Computed values

Within r2SCAN meta-GGA, the NdZn2(011) surface [Imma] (outermost layer NdZn, subsurface Zn) is found to have a surface energy of 0.88 J/m2.
the OsSbS(010) surface [P2_1/c] (outermost layer SbS, subsurface Os) was studied in r2SCAN meta-GGA, where its surface energy equals 1.23 J/m2.
the defect chalcopyrite CoGa2S4(001) surface (outermost layer half a layer of Ga, subsurface 2 S) was studied in r2SCAN meta-GGA, where its surface energy equals 0.91 J/m2.
Within r2SCAN meta-GGA, the (111) surface of rock-salt YSe [Fm-3m] (ending in half a plane of Se over Y) is found to have a surface energy of 0.95 J/m2.
The (011) surface of CaB2O(OH)6·2H2O [P-1] (ending in H over H) was studied in r²SCAN+rVV10, where its surface energy equals 0.39 J/m2.
the ZrSn2(010) surface [Fddd] (outermost layer Sn, subsurface Zr) was studied in r2SCAN meta-GGA, where its surface energy equals 1.11 J/m2.
Within r²SCAN+U, the CaFeF5(10-4) surface [P2_1/c] (outermost layer half a layer of F, subsurface half a layer of CaFeF, half a layer of F and 2 F) is found to have a surface energy of 0.53 J/m2.
the ScIn(BO3)2(10-17) surface [R-3] (outermost layer half a layer of InO2, subsurface BO) was studied in r2SCAN meta-GGA, where its surface energy equals 1.19 J/m2.
the Ba2VS4(001) surface [P2_1/m] (outermost layer Ba, subsurface S) was studied in r²SCAN+rVV10, where its surface energy equals 0.54 J/m2.
the type-II clathrate Ge(100) surface (outermost layer 2 Ge, subsurface 4 Ge) was studied in r2SCAN meta-GGA, where its surface energy equals 0.97 J/m2. Measurements on Ge (phase not stated) find a surface energy of 0.76 J/m² (single crystal, (111) face, 1209 K).
Within r2SCAN meta-GGA, the (100) surface of HfNiGe [Pnma] (ending in Hf over Ni) is found to have a surface energy of 2.52 J/m2.
the Y2BiWO8(001) surface [Cmmm] (outermost layer half a layer of BiO2, subsurface Y) was studied in r2SCAN meta-GGA, where its surface energy equals 0.76 J/m2.
Within r2SCAN meta-GGA, the (11-20) surface of Ba4PtO6 [R-3c] (ending in 2 Ba over 2 O) is found to have a surface energy of 0.72 J/m2.
Within r2SCAN meta-GGA, the CaNi2As2(001) surface [I4/mmm] (outermost layer half a layer of Ca, subsurface As) is found to have a surface energy of 0.88 J/m2.
The (0001) surface of Ca5P3F [P63/mcm] (ending in half a plane of Ca2F over Ca3P3) was studied in r2SCAN meta-GGA, where its surface energy equals 0.67 J/m2.
the NaCl-type CeN(100) surface (outermost layer CeN, subsurface CeN) was studied in r2SCAN meta-GGA, where its surface energy equals 0.90 J/m2.
the HfSi(010) surface [Cmcm] (outermost layer Si, subsurface Hf) was studied in r2SCAN meta-GGA, where its surface energy equals 1.83 J/m2.
The (001) surface of Rb2S5 [P212121] (ending in S over RbS) was studied in r²SCAN+rVV10, where its surface energy equals 0.21 J/m2.
Within r2SCAN meta-GGA, the (10-11) surface of Ca2NBr [R-3m] (ending in half a plane of Br over Ca) is found to have a surface energy of 0.70 J/m2.
the huntite-type LaFe3(BO3)4(01-12) surface (outermost layer half a layer of O, subsurface FeB, half a layer of O and O) was studied in r²SCAN+U, where its surface energy equals 1.02 J/m2.
the MgZnSe2(102) surface [I-42d] (outermost layer MgZnSe2, subsurface MgZnSe2) was studied in r²SCAN+rVV10, where its surface energy equals 0.59 J/m2.
Within r2SCAN meta-GGA, the Eu2In(101) surface [Pnma] (outermost layer In, subsurface Eu and 2 Eu) is found to have a surface energy of 0.70 J/m2.
Within r²SCAN+rVV10, the Ba2HfS4(001) surface [I4/mmm] (outermost layer S, subsurface Ba) is found to have a surface energy of 0.50 J/m2.
the TlSe-type InGaSe2(321) surface [I4/mcm] (outermost layer Se, subsurface InGa) was studied in r²SCAN+rVV10, where its surface energy equals 0.37 J/m2.
Within r2SCAN meta-GGA, the Nd2Ni2Al(001) surface [Immm] (outermost layer Nd, subsurface Ni2Al) is found to have a surface energy of 1.04 J/m2.
Within r2SCAN meta-GGA, the (210) surface of rock-salt CrN [Fm-3m] (ending in CrN over CrN) is found to have a surface energy of 2.47 J/m2.
The (010) surface of Zr3PbO [Cmcm] (ending in half a plane of Pb over 2 Zr) was studied in r2SCAN meta-GGA, where its surface energy equals 1.44 J/m2.
the triclinic CaGe2O5(110) surface (outermost layer 2 O, subsurface O) was studied in r2SCAN meta-GGA, where its surface energy equals 0.69 J/m2.
Within r2SCAN meta-GGA, the BiTa3O9(10-2) surface [P2_1/m] (outermost layer 2 O, subsurface 2 O and O) is found to have a surface energy of 0.84 J/m2.
The (10-1) surface of PdScF6 [P-1] (ending in F over 2 F) was studied in r2SCAN meta-GGA, where its surface energy equals 0.49 J/m2.
The (110) surface of NdCu4Al8 [I4/mmm] (ending in half a plane of NdCu2 over 2 Al) was studied in r2SCAN meta-GGA, where its surface energy equals 1.42 J/m2.
the Mg5CdO6(10-1) surface [C2/m] (outermost layer O, subsurface Mg5CdO4) was studied in r2SCAN meta-GGA, where its surface energy equals 0.96 J/m2.